DFT results

1. stannite-type CuZn$_{2}$InSe$_{4}$: HSE06 calculated least direct gap 1.44 eV
2. FePd$_{8}$ (110) surface (I4/mmm, no. 139): r²SCAN work function 4.89 eV
3. Sr (Fm-3m), (100) surface: r²SCAN surface energy 0.37 J/m2
4. Zr$_{4}$WN$_{4}$ (I4/m, no. 87): the bands' velocities (r2SCAN, with PBEsol's spin-orbit correction) plasma energy in r2SCAN, with any correction for spin-orbit coupling 3.74 eV